DFT results

crystal; system; functional; remark; result
near-interface Si vacancy at nitrided SiO2 on the polar faces of 4H-SiC; 6.4 Å into the 4H-SiC from interface 2, the C face, (000-1), of 4H-SiC against nitrided SiO2, at a site bonded to 4 C; HSE06; "one site in one model; the defect moves or rebonds away from this site; this method missed its lab check"; "effective correlation energy U (charge +1) 0.69 eV; effective correlation energy U (charge 0) 0.00 eV; effective correlation energy U (charge -1) 0.32 eV"
O monovacancy close to the am-Al2O3/beta-Ga2O3(-201) heterointerface; 1.4 Å into the amorphous Al2O3 from interface 1, at a site bonded to 3 Al; HISS; "one site in one model; a lower structure may be missing; the same calculation in HSE06 missed its lab check"; effective correlation energy U (charge +1) -0.58 eV